Calculations on an isolated sheet of MgCl2 with HSEsol yield a valence band maximum below the vacuum level of 9.23 eV.
With revPBE, we obtain for an isolated sheet of Ga2SeS (in-plane strain: +1%, biaxial) (remark: doubtful) a valence band maximum below the vacuum level of 6.17 eV.
With PBEsol+D3, we obtain for an isolated sheet of CdI2 a valence band maximum below the vacuum level of 6.17 eV.
Calculations on an isolated sheet of Zr2SSe3 with PBE yield a valence band maximum below the vacuum level of 5.74 eV.
Calculations on an isolated sheet of Bi2Te3 with revTPSS yield a valence band maximum below the vacuum level of 5.48 eV.
Calculations on an isolated sheet of InS (ε_xx = +4.5%, other strain components zero, x ∥ shortest lattice vector) with HSE06@PBE yield a valence band maximum below the vacuum level of 6.75 eV.
Calculations on an isolated sheet of Ga2Ag2SeSTe2 (constrained to the In2Ga2SeSTe2 lattice) with PBEsol+D3(BJ) yield a valence band maximum below the vacuum level of 3.73 eV.
Calculations on an isolated sheet of Sn3ZrS8 with WC yield a valence band maximum below the vacuum level of 6.81 eV.
With HSE06@PBE, we obtain for an isolated sheet of As4S3Se3 (in-plane strain: +2%, biaxial) (remark: doubtful) a valence band maximum below the vacuum level of 5.75 eV.
Calculations on a sheet of InSbTe2Se with r2SCAN+D3(BJ)-ATM (remark: doubtful) yield a valence band maximum below the vacuum level of 5.59 eV.
Calculations on an isolated sheet of WSSe (in-plane strain: -1%, biaxial) with HSE03 (remark: doubtful) yield a valence band maximum below the vacuum level of 5.36 eV.
With PBE, we obtain for an isolated sheet of Sc2Se2Te (in-plane strain: -0.75%, biaxial) (remark: doubtful) a valence band maximum below the vacuum level of 5.41 eV.